Formula & Space group & Case & Method & Remark & Surface energy per unit area [J m-2] \\
\hline
T′-La2CuO4 & I4/mmm & (103) surface & r2SCAN meta-GGA & may be polar & 1.04 \\
LaPt5 & P6/mmm & (30-31) surface & r2SCAN meta-GGA & - & 1.68 \\
LiNiSb2 & P-3m1 & (10-12)-oriented surface, no spin & r2SCAN meta-GGA & - & 0.60 \\
ordered ZnTe0.2S0.8 & I-4m2 & (100)-oriented surface & r2SCAN+rVV10 & - & 0.56 \\
P4SiSnZn2 & I-4 & (114)-oriented surface & r2SCAN meta-GGA & - & 0.99 \\
HfOZr2 & Pnna & (001)-oriented surface & r2SCAN meta-GGA & - & 1.97 \\
Br6In2Sn & R3 & (2-1-13)-oriented surface & r2SCAN+rVV10 & - & 0.20 \\
PtSnO4 & P2/m & (10-1) surface & r2SCAN meta-GGA & - & 1.27 \\